Calculated properties

formula, theory, remark, harmonic free energy of adsorption at 10 Pa (200 °C) [eV], harmonic free energy of adsorption at 10 Pa (300 °C) [eV], harmonic free energy of adsorption at 10 Pa (400 °C) [eV]
Al(EtCp) adsorbed on Al/Ir-terminated IrAl(110), rev-vdW-DF2, this method missed its lab check on binding energies, -2.14, -1.86, -1.58
PF₃/Ru(0001) adsorption system, rev-vdW-DF2, this method missed its lab check on binding energies, -0.54, -0.29, -0.05
CH₂NH* on tetragonal MoSi₂(110) (Mo/Si termination), optB88-vdW//rev-vdW-DF2, the same calculation in rev-vdW-DF2 missed its lab check on binding energies, -0.72, -0.44, -0.17
C₂H₂/Mo(321) adsorption system, optB88-vdW//rev-vdW-DF2, the same calculation in rev-vdW-DF2 missed its lab check on binding energies, -2.44, -2.18, -1.92